{"compound": "monoclinic La₄IrNSe₂", "space_group": "P2/m", "method": "r2SCAN+rVV10", "DOS at the Fermi level [per eV per atom]": 0.53}
{"compound": "tetragonal Y₆PdAl", "space_group": "I4/mmm", "method": "r2SCAN", "DOS at the Fermi level [per eV per atom]": 0.73}
{"compound": "rhombohedral LaNi₂RhGa₄", "space_group": "R3̄m", "method": "r2SCAN", "DOS at the Fermi level [per eV per atom]": 0.41}
{"compound": "CaLa2Mg5", "space_group": "I4/mmm", "method": "r2SCAN", "DOS at the Fermi level [per eV per atom]": 0.77}
{"compound": "orthorhombic Nb", "space_group": "Fddd", "method": "r2SCAN", "DOS at the Fermi level [per eV per atom]": 1.08}
{"compound": "Mg3Ni2Ga9", "space_group": "Immm", "method": "r2SCAN", "DOS at the Fermi level [per eV per atom]": 0.23}
{"compound": "rhombohedral SrMgPtAg", "space_group": "R3m", "method": "r2SCAN", "DOS at the Fermi level [per eV per atom]": 0.32}
{"compound": "tetragonal Ba₄BiP₂", "space_group": "I4̄2d", "method": "r2SCAN+rVV10", "DOS at the Fermi level [per eV per atom]": 0.95}
{"compound": "La2Cu4Al5", "space_group": "Fmmm", "method": "r2SCAN", "DOS at the Fermi level [per eV per atom]": 0.34}
{"compound": "CrPt2Si3", "space_group": "Pmc21", "method": "r2SCAN", "DOS at the Fermi level [per eV per atom]": 0.12}
{"compound": "cubic BaYRh₄", "space_group": "F4̄3m", "method": "r2SCAN", "DOS at the Fermi level [per eV per atom]": 0.71}
{"compound": "cubic Ba₂Ca₆Pt", "space_group": "Fm3̄m", "method": "r2SCAN", "DOS at the Fermi level [per eV per atom]": 0.75}
{"compound": "LuCuIn", "space_group": "P-62m", "method": "r2SCAN", "DOS at the Fermi level [per eV per atom]": 0.32}
{"compound": "tetragonal Pt₂NiSn", "space_group": "P4/mmm", "method": "r2SCAN", "DOS at the Fermi level [per eV per atom]": 0.25}
{"compound": "tetragonal HfCo₄P₂", "space_group": "P4₂/mnm", "method": "r2SCAN", "DOS at the Fermi level [per eV per atom]": 0.53}
{"compound": "tetragonal In₃Sn", "space_group": "I4/mmm", "method": "r2SCAN", "DOS at the Fermi level [per eV per atom]": 0.45}
{"compound": "SrZnSbH", "space_group": "P4/nmm", "method": "r2SCAN", "DOS at the Fermi level [per eV per atom]": 0.016}
{"compound": "hexagonal ScMo₂", "space_group": "P6₃/mmc", "method": "r2SCAN", "DOS at the Fermi level [per eV per atom]": 1.07}
{"compound": "orthorhombic CoGa₂", "space_group": "Fddd", "method": "r2SCAN", "DOS at the Fermi level [per eV per atom]": 0.49}
{"compound": "cubic Mg₂Ni₆B", "space_group": "Fm3̄m", "method": "r2SCAN", "DOS at the Fermi level [per eV per atom]": 0.78}
{"compound": "tetragonal NiCo₁₆FeS₁₆", "space_group": "P4/mmm", "method": "r2SCAN", "DOS at the Fermi level [per eV per atom]": 0.30}
{"compound": "hexagonal Zr₄SnC₂Te", "space_group": "P6̄m2", "method": "r2SCAN", "DOS at the Fermi level [per eV per atom]": 0.33}
{"compound": "BaRh5P3", "space_group": "Cmcm", "method": "r2SCAN", "DOS at the Fermi level [per eV per atom]": 0.35}
{"compound": "orthorhombic Sr₂In", "space_group": "Cmcm", "method": "r2SCAN", "DOS at the Fermi level [per eV per atom]": 0.54}